DFT results

r2SCAN+rVV10 gives (diisopropylamino)silane adsorbed on bare W(110) (1.13 nm² cell) a change in the cell's dipole moment on adsorption (positive if its positive end points outward) of 0.53 e Å, a change in work function on adsorption of -0.85 eV, a zero-point correction to the adsorption energy of -0.04 eV and a harmonic entropy of adsorption (250 °C, 1 bar) of -209 J/(mol K).

hybrid DFT (HSE06) gives Cr_W + H adatom pair in a suspended 2H-WSe2 monolayer (remark: the same atoms are lower as another defect; such sites, shapes and spins missed their lab check) a distance from the Cr atom to its nearest neighbour, Se (charge +1) of 2.44 Å, a Bader charge of the Cr atom (charge +1) of 1.07 e, a distance from the H atom to its nearest neighbour, Se (charge +1) of 1.48 Å, a height of the H atom above the sheet's outer atomic plane (charge +1) of 1.27 Å, a Bader charge of the H atom (charge +1) of -0.01 e and a distance from the Cr atom to its nearest neighbour, Se (charge 0) of 2.42 Å.

PBEsol + Boltzmann transport with a constant mean free path gives Nb5Ge3B [P6_3/mcm] (structure optimized with r2SCAN) (remark: not checked against measurements) a transverse orbital magnetoresistance Δρ/ρ (averaged over three axes, with field times mean free path at 100 T nm) of 4.6 %, a transverse orbital magnetoresistance Δρ/ρ (averaged over three axes, with field times mean free path at 1000 T nm) of 88 %, a longitudinal orbital magnetoresistance Δρ/ρ (averaged over three axes, with field times mean free path at 100 T nm) of 2.3 % and a longitudinal orbital magnetoresistance Δρ/ρ (averaged over three axes, with field times mean free path at 1000 T nm) of 29 %.

DFT (r2SCAN) gives Si dangling bond (two Si and one O back bonds) near the interface of HfO2 on Si(001) with a SiO2 interlayer (0.6 Å into the Si from interface 1, the upper (001) face of Si against SiO2, total charge +1, reaction: Si-H + H in a bond of the channel → bare Si + H2) (remark: one path at one site in one model; the reactants have a lower arrangement; the same calculation in HSE06 missed its lab check) an energy of the initial state relative to the neutral dangling bond alone, H2 in the gas and a hole at the valence edge of Si of -0.27 eV.

DFT (r2SCAN) gives an In atom (bonded to 4 O and 1 H; to 5 O without the defect; 2.17 Å from the defect) at an O vacancy holding one H (charge +1; as H on metal; the missing O was bonded to 4 In; nearest metals In at 2.1 Å, In at 2.2 Å, In at 2.8 Å, Zn at 3.2 Å and In at 3.2 Å) in amorphous InZnO_x (In/Zn = 1/1) (remark: not checked against measurements; a learned potential made the glass; includes a lasting rearrangement of the glass; without the cell's charged background, about 0.2 eV higher per unit of positive charge; with the core hole its sign may differ) an initial-state In 1s binding-energy shift (relative to its element's mean in the defect-free film) of 0.59 eV and an initial-state In 1s binding-energy shift (relative to the same atom without the defect) of 0.25 eV.

r2SCAN+rVV10 gives the Ru monomer on Cu(111) with a quarter of the first-layer atoms replaced by Ge (remark: this method missed its lab check on metal adatoms; functionals disagree on its spin; the added element's arrangement is assumed) an adsorption energy from the free atom (negative if bound) of -3.421 eV.

LAK on r2SCAN geometries gives an In atom (bonded to 5 O at 2.06 to 2.33 Å) in non-crystalline In2O3 (defect-free, melt-quenched sample 1) (remark: such values missed their lab check, which had only other elements; a learned potential made the glass) a quadrupole coupling C_Q of ¹¹⁵In of 102 MHz.

r2SCAN+rVV10 gives the reaction acetone → acetone* (bound by its C and its O) on amorphous Al2O3 with 7.2 OH/nm² (1.11 nm² of surface per supercell) (remark: one patch of a glass that a learned potential made; the slab has a lower form) a C-O distance at the transition state (a bond that the reaction forms) of 1.92 Å, a O-Al distance at the transition state (a bond that the reaction forms) of 1.94 Å, a lower bound on the transition state's imaginary frequency of 184 cm-1 and a zero-point correction to the transition-state energy (relative to the separated reactants) of 0.09 eV.

r2SCAN+rVV10//rev-vdW-DF2 predicts that the reaction SiN(CH3)2* + H* → HN(CH3)2* + Si* on Ni-terminated δ-Ni2Si(100) (axes b < a < c) (remark: the same calculation in rev-vdW-DF2 missed its lab check) has an activation barrier from the separately adsorbed reactants of 1.69 eV.

HSE06 ΔSCF on r2SCAN+rVV10 geometries gives a C atom (in C5H2F6O2; bonded to 3 F and C; one of 2 alike) of reacted hexafluoroacetylacetone (enol) (inserted into a surface Si-Si bond) on Si(100)-(2×1) with one OH and one H coadsorbed on each dimer in a non-alternating arrangement along the row (at a coverage of 0.85/nm²) (remark: its lab check passed, but had no case like this; other products may be lower; less sure, as electrons probably drifted into a level that the hole pulls down) a core-level C 1s binding energy (from the vacuum level of the adsorbate-free surface, calibrated to one measured line) of 296.60 eV.

PBE0-D3(BJ)//ωB97X-D3(BJ) predicts that gaseous GeH(OMe)3 (name: trimethoxygermane) (remark: not checked against measurements) has a vertical ionization energy of 9.79 eV and an adiabatic ionization energy of 9.29 eV.

LC-ωPBE-D3(BJ)/SMD//B3LYP-D4 with no outer waters predicts that the aqueous conversion of [AlF5(H2O)]²⁻ (octahedral, singlet) to [AlF5]²⁻ (trigonal bipyramidal, singlet) (reaction balanced with liquid water) (remark: not checked against measurements) has a standard Gibbs energy change at 25 °C of -21.7 kJ/mol.

r2SCAN-D4//ωB97X-D3(BJ) gives the gas-phase dissociative ionization e⁻ + BMe2(OtBu) → BMe(OtBu) + CH3⁺ + 2 e⁻ (remark: not checked against measurements) a thermochemical threshold energy at 0 K of 14.03 eV.

DFT (r2SCAN) predicts that a Zn atom (bonded to 4 O; 2.52 Å from the defect) at interstitial H (charge -1; as a hydroxyl; nearest metals Ga at 2.4 Å, Zn at 2.5 Å, Ga at 3.1 Å, Ga at 3.6 Å and Zn at 3.6 Å) in low-density a-InGaZnO4 model with ρ = 5.24 g·cm⁻³ (remark: not checked against measurements; a learned potential made the glass; it may ionize in a larger cell; metals trap two of the electrons, and in HSE06 such forms are almost never as stable as charge +1; includes a lasting rearrangement of the glass; without the cell's charged background, about 0.2 eV higher per unit of positive charge; with the core hole its sign may differ) has an initial-state Zn 1s binding-energy shift (relative to its element's mean in the defect-free film) of -0.19 eV and an initial-state Zn 1s binding-energy shift (relative to the same atom without the defect) of 0.03 eV.

PBE0-D3(BJ)//ωB97X-D3(BJ) predicts that the gas-phase dissociative electron attachment e⁻ + NHCl2 → NCl2⁻ (as loosely held pieces) + H (remark: not checked against measurements) has a thermochemical threshold energy at 0 K of 1.15 eV.

ωB97M-V//r2SCAN+rVV10 gives the reaction O-H* + HfCp(NMe2)3 → O-Hf(C5H5)(NMe2)2* + HNMe2 (HfCp(NMe2)3 = (cyclopentadienyl)tris(dimethylamido)hafnium) at a full inhibitor layer of HCOOH (bound by HCOOH + OH* → CHO2* + H2O; 6.7 per nm²), less one molecule per cell, on amorphous HfO2 with 6.7 OH per nm² (1.19 nm² cell) (remark: not checked against measurements; a surface atom is drawn up, over an unknown barrier; one patch of a glass that a learned potential made; other bonds change too) a reaction energy (from the separated reactants to the adsorbed products) of -1.29 eV and a reaction energy (from the separated reactants to the separated products) of -0.66 eV.